Simulation summary

Calculations on ScMoB2 (Amm2) with RPA@r2SCAN yield a heat of formation of -0.61 eV/atom.

Calculations on PGaSO6 (P312) with RPA@r2SCAN yield a heat of formation of -0.92 eV/atom.

With GGA-PBEsol, we obtain for Au2Pd2SnSb (I4mm) a heat of formation of -0.28 eV/atom.

With GGA-PBEsol, we obtain for AgCuIn2SeS3 (P1) a heat of formation of -0.45 eV/atom.

With PET-OMat-S (machine-learned potential), we obtain for TiRu2NiAl2 (Cmmm) a heat of formation of -0.71 eV/atom.

With GGA-PBEsol, we obtain for VMn3Ga2C2 (P3m1) a heat of formation of -0.30 eV/atom.

Calculations on CaPdAl6 (P4/mmm) with GGA-PBEsol yield a heat of formation of -0.38 eV/atom.

Calculations on Sc3BrCl2I6 (Cm) with r2SCAN+D3(BJ) yield a heat of formation of -1.70 eV/atom.

Calculations on Hf6ZrTiPd4 (I4mm) with r²SCAN yield a heat of formation of -0.50 eV/atom.

With DFT-LDA, we obtain for Ca2AgAuP2 (C2/m) a heat of formation of -0.90 eV/atom.

With AM05, we obtain for SnGeTe (P4/nmm) a heat of formation of 0.04 eV/atom.

With HSE, we obtain for K2WOCl5 (I4mm) a heat of formation of -1.60 eV/atom.

With HSE, we obtain for FePtRhGe (F-43m) (remark: doubtful) a heat of formation of -0.40 eV/atom.

With SCAN+rVV10, we obtain for BaAuCuGe2 (I-4m2) a heat of formation of -0.53 eV/atom.

Calculations on AgAlS2 (R3m) with GGA-PBEsol yield a heat of formation of -0.72 eV/atom.

With HSE, we obtain for MnCo2AgN (P4/mmm) a heat of formation of -0.14 eV/atom.